C, substitutional silicon impurity (SiC) in a sheet, 1/32 substitution / BLYP / calculated highest occupied to lowest unoccupied eigenvalue gap 0.133 eV
indium gallium phosphide (In2GaP3) in P3m1, neutral phosphorus vacancy defect (VP) (next to 1 Ga and 3 In), 24-atom supercell / B3LYP / calculated highest occupied to lowest unoccupied eigenvalue gap 0.000 eV
α-BiB3O6 in C2, neutral B vacancy (4-fold site), 30-atom cell / mBJ / calculated highest occupied to lowest unoccupied eigenvalue gap 1.305 eV
hafnium zirconium selenide (Hf2ZrSe6) in R-3 / PBE+D3(BJ) / calculated highest occupied to lowest unoccupied eigenvalue gap 0.174 eV
AlBNAs in Cm, Sn substituting for As, under -1.5% of biaxial strain in the (10-10) plane (on the ordered crystal's own axes), 11.1% Sn / GGA-PBE / calculated highest occupied to lowest unoccupied eigenvalue gap 0.000 eV
Si2GeSn in Cm / GGA-PBE / calculated highest occupied to lowest unoccupied eigenvalue gap 0.000 eV
SiGe in P63mc, neutral Si vacancy (site 1 of 2), 32-atom cell / HSE (remark: doubtful: the moment doesn't fit the electron count, so bands are partly filled on this k-mesh) / calculated highest occupied to lowest unoccupied eigenvalue gap 0.000 eV / total spin magnetic moment of the cell 1 Bohr magnetons / max. atomic spin moment m_s 0.189 Bohr magnetons
GeSnSSe in R3m, neutral Sn vacancy, 28-atom cell / HSE / calculated highest occupied to lowest unoccupied eigenvalue gap 0.000 eV